Compound & Symmetry & Functional & Result \\
\hline
monoclinic Y$_{3}$Cu$_{2}$Au$_{4}$ & C2/m & DFT-r2SCAN & interband ε2 (0.5 eV) 69; interband ε2 (0.75 eV) 52; interband ε2 (1 eV) 37; interband ε2 (1.25 eV) 24; interband ε2 (1.5 eV) 16; interband ε2 (2 eV) 9.2 \\
hexagonal Nb$_{2}$ZnC & P6$_{3}$/mmc & DFT-r2SCAN & interband ε2 (3 eV) 21; interband ε2 (5 eV) 7.9 \\
monoclinic Pd$_{8}$TeSe$_{2}$ & C2/m & DFT-r2SCAN & interband ε2 (3 eV) 13; interband ε2 (5 eV) 5.5 \\
tetragonal Mg$_{2}$NiIn & P4/mmm & DFT-r2SCAN & interband ε2 (3 eV) 10; interband ε2 (5 eV) 2.8 \\
monoclinic Hf$_{4}$NiCuP$_{2}$ & Pm & DFT-r2SCAN & interband ε2 (3 eV) 13; interband ε2 (5 eV) 10 \\
hexagonal SrPtGe & P-6m2 & DFT-r2SCAN & interband ε2 (0.5 eV) 20; interband ε2 (0.75 eV) 7.5; interband ε2 (1 eV) 11; interband ε2 (1.25 eV) 5.7; interband ε2 (1.5 eV) 16; interband ε2 (2 eV) 8.4 \\
ZrTi2CuN & P4/mmm & DFT-r2SCAN & interband ε2 (0.5 eV) 27; interband ε2 (0.75 eV) 28; interband ε2 (1 eV) 28; interband ε2 (1.25 eV) 29; interband ε2 (1.5 eV) 25; interband ε2 (2 eV) 20 \\
tetragonal TaNbNiPd & P4mm & DFT-r2SCAN & interband ε2 (0.5 eV) 30; interband ε2 (0.75 eV) 29; interband ε2 (1 eV) 39; interband ε2 (1.25 eV) 33; interband ε2 (1.5 eV) 25; interband ε2 (2 eV) 29 \\
PdPt5As & P4/mmm & DFT-r2SCAN & interband ε2 (0.5 eV) 101; interband ε2 (0.75 eV) 48; interband ε2 (1 eV) 35; interband ε2 (1.25 eV) 34; interband ε2 (1.5 eV) 27; interband ε2 (2 eV) 21 \\
hexagonal Zr$_{9}$W$_{4}$Ni & P6$_{3}$/mmc & DFT-r2SCAN & interband ε2 (0.5 eV) 114; interband ε2 (0.75 eV) 64; interband ε2 (1 eV) 48; interband ε2 (1.25 eV) 39; interband ε2 (1.5 eV) 35; interband ε2 (2 eV) 24 \\
GaSbS & Cmc21 & r2SCAN+rVV10 & interband ε2 (0.5 eV) 4.9; interband ε2 (0.75 eV) 17; interband ε2 (1 eV) 6.3; interband ε2 (1.25 eV) 3.0; interband ε2 (1.5 eV) 2.2; interband ε2 (2 eV) 2.1 \\
orthorhombic TiCoCu & Cmcm & DFT-r2SCAN & interband ε2 (3 eV) 17; interband ε2 (5 eV) 7.5 \\
BaMgSb2 & I4/mmm & r2SCAN+rVV10 & interband ε2 (3 eV) 10; interband ε2 (5 eV) 8.8 \\
MgTaN2 & I41/amd & DFT-r2SCAN & interband ε2 (0.5 eV) 13; interband ε2 (0.75 eV) 3.0; interband ε2 (1 eV) 1.8; interband ε2 (1.25 eV) 1.6; interband ε2 (1.5 eV) 1.5; interband ε2 (2 eV) 0.82 \\
orthorhombic Ca$_{6}$Zn$_{5}$In & Cmmm & DFT-r2SCAN & interband ε2 (3 eV) 5.9; interband ε2 (5 eV) 4.1 \\
cubic Ta$_{6}$SnSb & Pm-3 & DFT-r2SCAN & interband ε2 (3 eV) 19; interband ε2 (5 eV) 13 \\
cubic ScHfRh$_{2}$ & Fm-3m & DFT-r2SCAN & interband ε2 (3 eV) 7.4; interband ε2 (5 eV) 14 \\
Ca2Cu5Al12 & R-3m & DFT-r2SCAN & interband ε2 (3 eV) 13; interband ε2 (5 eV) 5.1 \\
tetragonal ScRh$_{2}$Sn & I4/mmm & DFT-r2SCAN & interband ε2 (3 eV) 14; interband ε2 (5 eV) 13 \\
Mn2Ni9Ge & P4/mmm & DFT-r2SCAN & interband ε2 (3 eV) 16; interband ε2 (5 eV) 6.2 \\
hexagonal RhInGe & P-62m & DFT-r2SCAN & interband ε2 (0.5 eV) 99; interband ε2 (0.75 eV) 80; interband ε2 (1 eV) 40; interband ε2 (1.25 eV) 33; interband ε2 (1.5 eV) 28; interband ε2 (2 eV) 16 \\
Ba2YSe3 & C2/m & r2SCAN+rVV10 & interband ε2 (3 eV) 0.35; interband ε2 (5 eV) 5.8 \\
hexagonal ScAuGa & P-62m & DFT-r2SCAN & interband ε2 (3 eV) 19; interband ε2 (5 eV) 6.8 \\
monoclinic LaMg$_{3}$Ag$_{2}$ & C2/m & DFT-r2SCAN & interband ε2 (3 eV) 7.0; interband ε2 (5 eV) 3.2 \\
AuZr4S8 & F-43m & DFT-r2SCAN & interband ε2 (3 eV) 8.1; interband ε2 (5 eV) 6.9 \\
Ca2Ag3Zn & Cm & DFT-r2SCAN & interband ε2 (3 eV) 3.7; interband ε2 (5 eV) 3.6 \\
cubic MgBe$_{13}$ & Fm-3c & DFT-r2SCAN & interband ε2 (3 eV) 13; interband ε2 (5 eV) 9.5 \\
Y4Co7Si6 & Im-3m & DFT-r2SCAN & interband ε2 (0.5 eV) 36; interband ε2 (0.75 eV) 30; interband ε2 (1 eV) 24; interband ε2 (1.25 eV) 21; interband ε2 (1.5 eV) 27; interband ε2 (2 eV) 25 \\
orthorhombic Sr$_{2}$PtCu$_{2}$ & Immm & DFT-r2SCAN & interband ε2 (3 eV) 9.0; interband ε2 (5 eV) 4.7 \\
V2NiSi & P4/mmm & DFT-r2SCAN & interband ε2 (0.5 eV) 54; interband ε2 (0.75 eV) 41; interband ε2 (1 eV) 37; interband ε2 (1.25 eV) 32; interband ε2 (1.5 eV) 34; interband ε2 (2 eV) 22 \\
hexagonal Mg$_{2}$Ni$_{3}$P & P6$_{3}$/mmc & DFT-r2SCAN & interband ε2 (0.5 eV) 85; interband ε2 (0.75 eV) 51; interband ε2 (1 eV) 42; interband ε2 (1.25 eV) 27; interband ε2 (1.5 eV) 20; interband ε2 (2 eV) 13 \\
hexagonal ScAg$_{3}$Zn$_{2}$ & P6$_{3}$/mmc & DFT-r2SCAN & interband ε2 (0.5 eV) 86; interband ε2 (0.75 eV) 59; interband ε2 (1 eV) 34; interband ε2 (1.25 eV) 21; interband ε2 (1.5 eV) 15; interband ε2 (2 eV) 9.0 \\